DFT results

We ran PBEsol on trigonal GaIn7Al4N12 in #156 and found that its ρ is 5.942 g/cm^3, its average distance from each atom to its closest neighbor is 1.997 Å, its lattice parameter a is 6.695 Å, its unit cell dimension c is 8.275 Å and its average of the 4 shortest interatomic distances from the In site is 2.126 Å.